Formula; Space group; Case; Method; Remark; Average volume per atom [Å³/atom]
In3CuSb3; Fmm2, #42; -; PET-OMat-S (machine-learned potential); doubtful: it relaxed to a cell whose proportions differ from the given one's by over 8%; 25
Hf6GeAs2; P-62m, #189; P-62m site ordering, fraction of unlike pairs = 50%; DFT (PBEsol); -; 19
HgAgRbTe2; I-4m2, #119; -; DFT-LDA; -; 29
VGe2 (vanadium digermanide); P6_222, #180; -; DFT-LDA; -; 14
KCaBi; P4/nmm; -; r2SCAN meta-GGA; -; 41
BeSe2; Pnnm; at 4 GPa; optB86b-vdW; -; 17
C4Cl3CoO4Si; R3, #146; pressurized to 3 GPa; HSE06+D3; -; 16
CuInO; P2_1/m, #11; pressurized to 3 GPa; DFT (PBEsol); -; 16